| Compound | Space group | Case | Method | Result |
|---|---|---|---|---|
| RuZr4(100) surface | I4/m | t_film = 11.7 Å | optB88-vdW | electronic density of states near the Fermi level (within about 0.2 eV) 1.221 states/eV per atom |
| Mg8O2AsS5 | Cc | intermediate pair | PET-OMat-S (machine-learned potential) | pair interaction energy (negative = attractive) 0.157 eV |
| SnNbVS6 | P3m1 | - | rVV10 | electronic density of states near the Fermi level (within about 0.4 eV) 0.483 states/eV per atom; spin polarization around the Fermi energy 47.66 %; largest local spin magnetic moment μ_spin 1.130 μB |
| HgCd3SeTe3(010) surface | Cm | t_film = 4.5 Å | HSE | calculated lowest direct bandgap 2.479 eV |